DFT results

Task: estimate the HSE06 result for Al on Ge's site next to Si on Ge's site in alpha-quartz GeO2 (P3121) (charge 0, spin 1/2, about C1 symmetry, nucleus: Ge with 4 O at 1.72 to 1.75 Å, 3.96 Å from the atom with the most spin) (remark: HSE06, which gave the structure, may spread the hole too far; the isotropic part lacks core polarization).
Answer: ⁷³Ge principal hyperfine coupling constant of smallest magnitude 3.44 MHz, ⁷³Ge A-tensor principal component (second largest in magnitude) 3.74 MHz and largest-magnitude principal value of the ⁷³Ge hyperfine tensor 3.83 MHz